WMo4Ni (P3m1) / PBEsol / mean density of states in a window of roughly ±0.2 eV centred on EF 1.018 states/eV per atom
NdOBiS2 (P4/nmm) / HSE06+D3(BJ) / net spin moment 0.60 μ_B/atom
PbHg2SSe2 (Cmc21) / mBEEF / mean atomic volume 31.5 Å³ per atom
LiSc2OsO6 (P21/c), biaxial ε∥ = +1%, (001) plane / evGW0@r²SCAN / calculated energy band gap 2.17 eV
Zn2SnGeP4 (P1) / r2SCAN / energy relative to the I-4 ordering 1.347 meV per atom
FeCo3Pt (P21/m) / r2SCAN / mean atomic volume 12.1 Å³ per atom
Ba6SnO8 (Fm-3m), fixed Sr6SnO8 cell / SevenNet-0 (machine-learned potential) / bulk modulus 160 GPa
TiTaGaC (P-3m1), fixed HfTaGaC cell / r2SCAN / mean density of states in a window of roughly ±0.2 eV centred on EF 0.321 states/eV per atom
Zn7CuO8 (P4/mmm), biaxial ε∥ = -1%, (110) plane / SevenNet-l3i5 (machine-learned potential) / mean atomic volume 10.0 Å³ per atom
Ta4Mo3Ir (Pmmm), biaxial ε∥ = +0.8%, (001) plane / HSE06 / mean atomic volume 16.5 Å³ per atom
Ag3AsS4 (Pmn21), biaxial ε∥ = -1%, (100) plane / PBEsol (remark: doubtful: the gap is so narrow that the bands may be inverted) / me* 0.08 m_e
Ca2Pt6Si (C2/m) / PET-OMat-S (machine-learned potential) / Voigt–Reuss–Hill shear modulus 45.53 GPa / Young's modulus (Voigt–Reuss–Hill average) 123.3 GPa / Hill-averaged Poisson ratio 0.353 / longitudinal sound speed in the polycrystalline material 3.919 km s⁻¹ / polycrystalline shear wave velocity 1.865 km s⁻¹ / θD from elastic constants 238.2 K